Calculated properties

Crystal	Case	Theory	Remark	Result
the reaction NH3* → NH2* + H* on Ru(0001) precovered with 1.9 (Cp) per nm²	1.59 nm² cell	optB88-vdW//rev-vdW-DF2	the same calculation in rev-vdW-DF2 missed its lab check on clean surfaces' barriers	intrinsic activation energy of the surface step, from the adsorbed reactant 1.12 eV; activation barrier for the back reaction starting from separately adsorbed products 1.46 eV
MoO2F* → MoO2* + F* on Mo(110) already carrying 7.1 × 10¹⁴ C adatoms/cm²	simulation cell of 1.12 nm² in the surface plane	r2SCAN+rVV10//rev-vdW-DF2	the same calculation in rev-vdW-DF2 missed its lab check on clean surfaces' barriers; the surface itself rearranges; the layer has a lower arrangement that the search missed; the barrier may be too high, as the path starts above the reactants' lowest state; the search may have missed a lower arrangement of the layer; may include a further rebuilding of the surface; DFT didn't follow the whole path	intrinsic activation energy of the surface step, from the adsorbed reactant 0.56 eV
loss of one H atom from adsorbed CNH to the Rh(111) surface, leaving CN* and H*	-	r2SCAN+rVV10//rev-vdW-DF2	the same calculation in rev-vdW-DF2 missed its lab check; the slab's lower magnetic state isn't used	intrinsic activation energy of the surface step, from the adsorbed reactant 1.02 eV